First-principles data

With r²SCAN+rVV10, we obtain for AuScCl4 (C2/c, #15) an atomic volume of 26.4 Å³ per atom.
Calculations on Y3AlC3 (Pmma, #51) with r²SCAN+rVV10 yield a theoretical band-gap energy of 0.00 eV.